DFT results

At the the study of a defect in HSE06 (in r²SCAN's lattice) level, Mo on Ta's site in InTa3O9 (P21/m) shows a HSE06 donor charge transition level below the conduction band minimum of 1.54 eV, an EA − E_VBM of the defect (HSE06) of 3.56 eV and a deepest defect energy level above the VBM or below the CBM, whichever is closer (DFT-HSE06) of 1.54 eV.
According to r²SCAN, tetragonal RhSn2 (I4/mcm, no. 140) (no spin) has a mass density of 9.56 g/cm³, a crystal binding energy relative to isolated atoms of 4.34 eV atom⁻¹ and a density of states at the Fermi energy of 0.39 per eV per atom. Experimentally, RhSn2 (CoGe2 type) has a density of 9.39 g/cm³ (low-temperature form).
At the HSE level, SmTaO4 (P2/c) (remark: 4f levels left out) shows a calculated energy band gap of 5.63 eV. In the lab, SmTaO4 (C2/c) shows an optical gap of 3.68 eV (diffuse reflectance).
At the HSE level, perovskite calcium zirconium sulfide (Pnma, no. 62) shows a calculated minimum direct energy gap of 2.03 eV.
At the r²SCAN level, the (010) surface of YFe5Al7 (Imm2) (slab: large) shows a r²SCAN adsorption energy of H of -0.708 eV.
At the r²SCAN level, tetragonal Pt5Ge2 (P4/mmm, no. 123) shows a volume per atom of 15.8 Å³ per atom.
According to GGA-PBEsol, YCuOSe (P4/nmm) has a volume per atom of 15.8 Å³ per atom.
At the r²SCAN+rVV10 level, monoclinic CdSnAsP (Cc, no. 9) shows a minimum site-exchange energy of two unlike atoms of 0.87 eV.